## TS2 of water-mediated Si-N bond cleavage in the Si(NH2)2(OH)-NHSiH3 cluster (silicon nitride model) in aqueous solution, no further explicit waters, etchant at 1 mol/L, associative path; at this point: Si-N breaks and H transfer
ωB97M-V/SMD//B3LYP-D4 results
WBI(Si–N_leaving): 0.39
net atomic charge of the silicon centre from intrinsic atomic orbitals: 1.78 e
IAO atomic charge on the departing N atom: -1.09 e

## the second transition state in the aqueous cleavage of the Si-N bond of Si(NH2)3-NHSi(CH3)3 (a cluster model of SiCN) by water (helped by H3PO4), 3 further explicit waters, etchant at 1 mol/L, associative path; at this point: 2 H transfers
ωB97M-V/SMD//B3LYP-D4 results
WBI(Si–N_leaving): 0.64

## first transition state in the aqueous cleavage of the Si-N bond of Si(NHSiH3)2(OH)-NHSiH3 (a cluster model of silicon nitride) by H2O2 (keeping its O-O bond), 3 further explicit waters, etchant at 1 mol/L, associative path; at this point: Si-O forms
ωB97M-V/SMD//B3LYP-D4 results
WBI(Si–N_leaving): 0.55
net atomic charge of the silicon centre from intrinsic atomic orbitals: 1.77 e
IAO atomic charge on the departing N atom: -0.97 e
bond order (Wiberg) of the nascent Si–O bond: 0.17

## seventh transition state in the aqueous cleavage of the Si-N bond of Si(OSiH3)(NH2)2-NHSiH3 (a cluster model of silicon oxynitride) by H3PO4 with H3O⁺, 3 further explicit waters, etchant at 1 mol/L, its parts already together, associative path; at this point: Si-N breaks
ωB97M-V/SMD//B3LYP-D4 results
WBI(Si–N_leaving): 0.09
net atomic charge of the silicon centre from intrinsic atomic orbitals: 1.83 e
IAO atomic charge on the departing N atom: -1.01 e

## first intermediate on the Si–N cleavage pathway for HF2⁻ attack on the SiN_x model cluster Si(NH2)2(OH)-NHSiH3 in water, no further explicit waters, etchant at 1 mol/L, associative path; at this point: adduct
ωB97M-V/SMD//B3LYP-D4 results
WBI(Si–N_leaving): 0.72
net atomic charge of the silicon centre from intrinsic atomic orbitals: 1.80 e
IAO atomic charge on the departing N atom: -1.19 e
Wiberg bond index of the newly formed Si–F bond: 0.46

## the second intermediate in the aqueous cleavage of the Si-N bond of SiF3-NHSi(NH2)3 (a cluster model of silicon nitride) by H3PO4, 3 further explicit waters, etchant at 1 mol/L, associative path; at this point: adduct
ωB97M-V/SMD//B3LYP-D4 results
WBI(Si–N_leaving): 0.43
net atomic charge of the silicon centre from intrinsic atomic orbitals: 2.02 e
IAO atomic charge on the departing N atom: -0.97 e
Wiberg bond index of the newly formed Si–O bond: 0.67

## second transition state in the aqueous cleavage of the Si-N bond of SiF2-NH in the ring SiF2NH(SiH2NH) (a cluster model of silicon nitride) by HF with H3O⁺, 3 further explicit waters, etchant at 1 mol/L, its parts already together, associative path; at this point: Si-N breaks
ωB97M-V/SMD//B3LYP-D4 results
remark: a structure keeps a stray imaginary mode
WBI(Si–N_leaving): 0.17
net atomic charge of the silicon centre from intrinsic atomic orbitals: 2.02 e
IAO atomic charge on the departing N atom: -1.00 e

## third transition state in the aqueous cleavage of the Si-N bond of SiF2-NH in the ring SiF2NH(SiH2NH)3 (a cluster model of silicon nitride) by HF, 3 further explicit waters, etchant at 1 mol/L, associative path; at this point: Si-O forms
ωB97M-V/SMD//B3LYP-D4 results
WBI(Si–N_leaving): 0.49
net atomic charge of the silicon centre from intrinsic atomic orbitals: 1.91 e
IAO atomic charge on the departing N atom: -0.95 e
bond order (Wiberg) of the nascent Si–O bond: 0.15

## second transition state in the aqueous cleavage of the Si-N bond of Si(CH3)(NH2)2-NHSiH3 (a cluster model of SiCN) by two HF, 3 further explicit waters, etchant at 1 mol/L, its parts already together, associative path; at this point: 2 H transfers
ωB97M-V/SMD//B3LYP-D4 results
WBI(Si–N_leaving): 0.78
net atomic charge of the silicon centre from intrinsic atomic orbitals: 1.71 e
IAO atomic charge on the departing N atom: -1.17 e

## 2nd intermediate of water, aided by NH3, cleaving the Si–N bond of Si(CH2SiH3)(OH)2–NHSiH3 (cluster model, SiCN) in aqueous solution, 3 further explicit waters, etchant at 1 mol/L, associative path; at this point: adduct
ωB97M-V/SMD//B3LYP-D4 results
WBI(Si–N_leaving): 0.31
net atomic charge of the silicon centre from intrinsic atomic orbitals: 1.75 e
IAO atomic charge on the departing N atom: -0.94 e

## the sixth transition state in the aqueous cleavage of the Si-N bond of Si(NHSiH3)F2-NHSiH3 (a cluster model of silicon nitride) by two HF, 3 further explicit waters, etchant at 1 mol/L, its parts already together, associative path; at this point: Si-N breaks
ωB97M-V/SMD//B3LYP-D4 results
WBI(Si–N_leaving): 0.04
net atomic charge of the silicon centre from intrinsic atomic orbitals: 2.00 e
IAO atomic charge on the departing N atom: -1.02 e

## intermediate in the aqueous cleavage of the Si-N bond of Si(OH)3-NHSi(OH)3 (a cluster model of silicon nitride) by HF with H3PO4, 3 further explicit waters, etchant at 1 mol/L, its parts already together, associative path; at this point: adduct
ωB97M-V/SMD//B3LYP-D4 results
WBI(Si–N_leaving): 0.38
net atomic charge of the silicon centre from intrinsic atomic orbitals: 1.90 e
IAO atomic charge on the departing N atom: -0.97 e
Wiberg bond index of the newly formed Si–F bond: 0.47

## fourth intermediate in the aqueous cleavage of the Si-N bond of Si(NH2)2(OH)-NHSiH3 (a cluster model of silicon nitride) by HF, 2 further explicit waters, etchant at 1 mol/L, associative path; at this point: adduct
ωB97M-V/SMD//B3LYP-D4 results
WBI(Si–N_leaving): 0.64
net atomic charge of the silicon centre from intrinsic atomic orbitals: 1.81 e
IAO atomic charge on the departing N atom: -1.20 e
Wiberg bond index of the newly formed Si–F bond: 0.47

## transition state 4 for HF-mediated Si-N bond scission in SiF3-NHSiH3, a cluster model of SiN_x, in aqueous solution, 6 further explicit waters, etchant at 1 mol/L, associative path; at this point: Si-N breaks and H transfer
ωB97M-V/SMD//B3LYP-D4 results
WBI(Si–N_leaving): 0.05
net atomic charge of the silicon centre from intrinsic atomic orbitals: 2.03 e
IAO atomic charge on the departing N atom: -1.01 e

## the second transition state in the aqueous cleavage of the Si-N bond of SiF2-NH in the ring SiF2NH(SiH2NH) (a cluster model of silicon nitride) by F⁻, 3 further explicit waters, etchant at 1 mol/L, associative path; at this point: H transfer
ωB97M-V/SMD//B3LYP-D4 results
WBI(Si–N_leaving): 0.75
net atomic charge of the silicon centre from intrinsic atomic orbitals: 1.95 e
IAO atomic charge on the departing N atom: -1.19 e

## the sixth transition state in the aqueous cleavage of the Si-N bond of Si(NHSiH3)(NH2)2-NHSiH3 (a cluster model of silicon nitride) by HF2⁻ with NH4⁺, 3 further explicit waters, etchant at 1 mol/L, its parts already together, associative path; at this point: Si-N breaks
ωB97M-V/SMD//B3LYP-D4 results
WBI(Si–N_leaving): 0.20
net atomic charge of the silicon centre from intrinsic atomic orbitals: 1.82 e
IAO atomic charge on the departing N atom: -0.97 e

## first transition state (TS1) for breaking the Si-N bond of the Si3N4 model cluster Si(NH2)(OH)2-N(SiH3)2 with H2PO4⁻(aq), 3 further explicit waters, etchant at 1 mol/L, associative path; at this point: Si-O forms
ωB97M-V/SMD//B3LYP-D4 results
WBI(Si–N_leaving): 0.74
net atomic charge of the silicon centre from intrinsic atomic orbitals: 1.84 e
IAO atomic charge on the departing N atom: -1.34 e
bond order (Wiberg) of the nascent Si–O bond: 0.14

## the third intermediate in the aqueous cleavage of the Si-N bond of Si(NH2)2(OH)-N(SiH3)2 (a cluster model of silicon nitride) by H3PO4 with H3O⁺, 3 further explicit waters, etchant at 1 mol/L, its parts already together, associative path; at this point: adduct
ωB97M-V/SMD//B3LYP-D4 results
WBI(Si–N_leaving): 0.62
net atomic charge of the silicon centre from intrinsic atomic orbitals: 1.74 e
IAO atomic charge on the departing N atom: -1.32 e

## second intermediate in the aqueous cleavage of the Si-N bond of Si(CH3)(NH2)2-NHSiH3 (a cluster model of SiCN) by HF with H3PO4, 3 further explicit waters, etchant at 1 mol/L, its parts already together, associative path; at this point: adduct
ωB97M-V/SMD//B3LYP-D4 results
WBI(Si–N_leaving): 0.64
net atomic charge of the silicon centre from intrinsic atomic orbitals: 1.74 e
IAO atomic charge on the departing N atom: -0.99 e
Wiberg bond index of the newly formed Si–F bond: 0.50

## first TS of aqueous Si–N bond scission in the silicon nitride cluster model SiF3–NHSiH3 by the F⁻ anion, 6 further explicit waters, etchant at 1 mol/L, associative path; at this point: Si-F forms
ωB97M-V/SMD//B3LYP-D4 results
WBI(Si–N_leaving): 0.86
net atomic charge of the silicon centre from intrinsic atomic orbitals: 2.07 e
IAO atomic charge on the departing N atom: -1.22 e

## the second transition state in the aqueous cleavage of the Si-N bond of Si(NH2)3-NH2 (a cluster model of silicon nitride) by HF2⁻, 1 further explicit water, etchant at 1 mol/L, associative path; at this point: Si-N breaks
ωB97M-V/SMD//B3LYP-D4 results
WBI(Si–N_leaving): 0.13
net atomic charge of the silicon centre from intrinsic atomic orbitals: 1.82 e
IAO atomic charge on the departing N atom: -0.85 e

## the intermediate in the aqueous cleavage of the Si-N bond of Si(OSi(OH)3)(OH)2-NHSiH3 (a cluster model of nitride with silica on it) by HF2⁻ with NH4⁺, 3 further explicit waters, etchant at 1 mol/L, its parts already together, associative path; at this point: adduct
ωB97M-V/SMD//B3LYP-D4 results
WBI(Si–N_leaving): 0.39
net atomic charge of the silicon centre from intrinsic atomic orbitals: 1.90 e
IAO atomic charge on the departing N atom: -0.93 e
Wiberg bond index of the newly formed Si–F bond: 0.49

## first intermediate of water attack on the Si-N bond of Si(NH2)2(OH)-NHSiH3, a silicon nitride cluster model, in aqueous solution, 2 further explicit waters, in pure water, associative path; at this point: adduct
ωB97M-V/SMD//B3LYP-D4 results
WBI(Si–N_leaving): 0.75
net atomic charge of the silicon centre from intrinsic atomic orbitals: 1.77 e
IAO atomic charge on the departing N atom: -1.18 e

## transition state 4 for HF2⁻-mediated Si-N bond scission in Si(NH2)2(OH)-NHSiH3, a cluster model of SiN_x, in aqueous solution, 1 further explicit water, etchant at 1 mol/L, associative path; at this point: Si-N breaks
ωB97M-V/SMD//B3LYP-D4 results
WBI(Si–N_leaving): 0.22
net atomic charge of the silicon centre from intrinsic atomic orbitals: 1.80 e
IAO atomic charge on the departing N atom: -0.97 e